Mo4TaW4 [#139] | SevenNet-0 (machine-learned potential) (remark: without LO-TO splitting) | highest optical phonon frequency at Γ 193 cm⁻¹
ordered ScP0.5Sb0.5 [#194] | HSE06 (remark: without LO-TO splitting) | highest optical phonon frequency at Γ 306 cm⁻¹
ordered Mg0.2Cd0.8Se [#82] | PET-OMAD-S (machine-learned potential) (remark: without LO-TO splitting) | highest optical phonon frequency at Γ 270 cm⁻¹
ClGdO4Sb2 [#123] | r²SCAN (remark: without LO-TO splitting) | highest optical phonon frequency at Γ 556 cm⁻¹
HfMgZn [#129] | GGA-PBEsol (remark: without LO-TO splitting) | highest optical phonon frequency at Γ 258 cm⁻¹
Ag4BiSn [#216] | SevenNet-l3i5 (machine-learned potential) (remark: without LO-TO splitting) | highest optical phonon frequency at Γ 197 cm⁻¹
Ge3InO [#63] | MACE-MPA-0 (machine-learned potential) (remark: without LO-TO splitting) | highest optical phonon frequency at Γ 183 cm⁻¹
CdHgSe8Si2Tl4 [#111] | PET-OMat-S (machine-learned potential) (remark: without LO-TO splitting) | highest optical phonon frequency at Γ 388 cm⁻¹